DFT results

Calculations on Au at an interstitial site in stibnite (Sb2S3) with r²SCAN+rVV10 yield a Bader charge of the Au atom in charge state +3 of 0.27 e, a Bader charge of the Au atom in charge state +1 of 0.11 e and a Bader charge of the Au atom in charge state -1 of -0.23 e.